Computed values

H2BOF3 (No. 14) was studied in r2SCAN+rVV10, where its bulk modulus divided by modulus of rigidity equals 1.34, its longitudinal elastic wave velocity (vl) equals 3.87 km/s, its S-wave velocity VS equals 2.37 km/s, its vm equals 2.61 km/s, its Debye temperature equals 371 K and its amorphous limit of the lattice thermal conductivity equals 1.1 W m⁻¹ K⁻¹.
Ca8Zn2Ga (No. 12) was studied in r2SCAN meta-GGA, where its absolute value of the nuclear quadrupole coupling constant of gallium equals 12.3 MHz and its highest-frequency Ga NQR line equals 6.48 MHz.